Computed values

ωB97M-V//ωB97X-D3(BJ) gives gaseous SiEtCl2 (name: dichloro(ethyl)silicon) (remark: not checked against measurements) a vertical IE of 8.18 eV, an adiabatic ionization energy (AIE) of 7.03 eV, an EA_vert of 1.35 eV and an anion VDE of 2.95 eV.

CCSD(T)//ωB97X-D3(BJ) gives gaseous EtOH (name: ethanol) a vertical IE of 10.83 eV and an adiabatic ionization energy (AIE) of 10.35 eV.